Computed values

crystal	symmetry	system	theory	remark	bulk modulus [GPa]
MnBaAs	P4/nmm, no. 129	4.5 GPa	hybrid DFT (HSE06)	doubtful: it relaxed to a cell whose proportions differ from the given one's by over 8%	45